Computed values

compound, space group, case, functional, remark, result
amorphous InGaZnO_x (In/Ga/Zn molar ratio 1/3/6), -, "O atom (neighbours Ga at 1.82 Å (which has 4 O), In at 2.03 Å (5 O), Zn at 2.16 Å (5 O)), defect-free, melt-quenched sample 1, broadened by 1 eV, energy scale aligned to the experimental peak of ZnO", LAK with a full core hole on r2SCAN geometries, not checked against measurements; a learned potential made the glass, O K-edge σ_abs at peak 1 of 3 0.89 Mb; peak absorption cross section at the oxygen K edge (2nd peak out of 3) 0.59 Mb; oxygen K-edge X-ray absorption cross section at peak 3 of 3 0.45 Mb
amorphous Ga-Zn oxide (Ga:Zn = 1:2), -, metal with a share of the trapped electrons at an O vacancy holding one H (charge -1; with two electrons trapped on metals), r2SCAN ΔSCF, "not checked against measurements; a learned potential made the glass; without the cell's charged background, about 0.2 eV higher per unit of positive charge; some sites may ionize in a larger cell; some sites include a lasting rearrangement of the glass; most sites are probably less stable than at charge +1", Zn 2p core-level shift (CLS) averaged over 6 Zn sites and referenced to the mean Zn binding energy in the defect-free film -0.09 eV; lowest Zn 2p chemical shift from the mean zinc binding energy in the defect-free film (6 sites where the atom is zinc) -0.61 eV; Zn 2p BE shift vs. the defect-free film's Zn mean (highest of 6 sites occupied by Zn) 0.53 eV
polar orthorhombic (Pca21) HfO2 with Ca on 3.12% of the cation sites and compensating vacancies on 1.56% of the O sites, -, "(111) film at +3% biaxial strain, one quasi-random Hf31CaO63 cell, single domain, axis 1 the long one and 3 along the polarization as counted from fluorite", LDA, not checked against measurements, piezoelectric tensor element e31 -1.78 C/m²; piezoelectric tensor element e32 -1.53 C/m²; piezoelectric tensor element e15 -0.24 C/m²; piezoelectric tensor element e24 0.93 C/m²
gas-phase abstraction Ir(MeCp)(chd) + H → Ir(cyclo[CH2CHCHCHCHCH])(MeCp) + H2, -, "chd: 1,3-cyclohexadiene", PW6B95-D3(BJ)//ωB97X-D3(BJ), the same calculation in ωB97M-V missed its lab check on transition metals' reaction enthalpies, ΔH_r(T = 298 K) -65.1 kJ/mol
alpha-quartz SiO₂, -, "substitutional C on the O site neighboring substitutional C on the O site (C_O–C_O), charge +1, spin 1/2, about C1 symmetry, nucleus: Si with 2 O at 1.57 Å and 2 C at 1.82 to 1.87 Å, 1.87 Å from the atom with the most spin", PBEsol on HSE06 geometries, this charge is never the stable one; the isotropic part lacks core polarization, isotropic part of the ²⁹Si hyperfine tensor -7.92 MHz; anisotropic ²⁹Si hyperfine constant b (A∥ = a + 2b) -34.8 MHz
clean (110) surface of RuAl, -, "surface Ru atom (bonded to 6 Al and 4 Ru, and to C of the adsorbate; level with the adsorbate-free surface's top heavy atom) beside intact adsorbed COS, adsorbate coverage of 1.00 per nm²", r2SCAN on r2SCAN+rVV10 geometries, "at best metastable, as a reacted form is lower", "Bader atomic charge q(Ru) in the electronic ground state -1.20 e; Bader atomic charge q(Ru) in the core-hole final state, hole charge counted -1.19 e"
Mg₃Pd, "P6₃cm, #185", r2SCAN-relaxed structure, PBEsol, -, ⟨v_F⟩ 7.53 ×10⁵ m/s
gas-phase reaction Mo(CH2CHCH2)4 → MoH(CH2CHCH2)3 + CH2CCH2, -, -, rev-vdW-DF2//PBE0-D3(BJ), not checked against measurements, ΔH_r(T = 298 K) 190.6 kJ/mol
α-Al₂O₃, "R3̄c, #167", "substitutional P on the O site (P_O), spin state with total moment 0 μB for defect charge +5 and 1 μB for defect charge +4", DD-r2SCAN, it has rearranged away from the named sites; an unsure charge correction; such values missed their lab check, "E_em for electron capture at q = +5 (vertical, if radiative) 5.67 eV; Franck-Condon photoionization energy for electron release from charge +4 8.46 eV; E_em^vert (h⁺ capture, initial q = +4) 1.69 eV; vertical photoionization energy for hole emission from charge state +5 4.48 eV"
the asymmetric 22.6° grain boundary (13 -11 3)/(7 13 -9) (Σ13) in fluorite NiSi2, -, -, r2SCAN, not checked against measurements, grain boundary energy 1 J m-2
SiBrCH₃(a) → SiCH₃(a) + Br(a) on the Si-terminated (112) face of the tetragonal polymorph of WSi₂, -, -, rev-vdW-DF2, not checked against measurements, ΔE_r (each adsorbed species calculated separately) -0.28 eV
amorphous SiOCN containing 11 atomic percent hydrogen (modeled as Si₄₀O₄₀N₁₈C₁₀H₁₄), -, "reaction Si-N + HCl → Si-Cl + H-N of one molecule with one Si-N bond, single site selected for low E_TS, d(Si–N) = 1.69 Å, attacked Si bonded to 2 O + 2 N, leaving N to 1 H + 2 Si at θ = 117°, 135° from this bond", PBE0-D3(BJ) on r2SCAN+rVV10 geometries, the glass is a bond-switching model, "calculated gamma-point energy gap of the simulation cell before exposure to the molecule 6.04 eV; calculated cell bandgap at the Γ point with the molecule adjacent, prior to reaction 6.05 eV"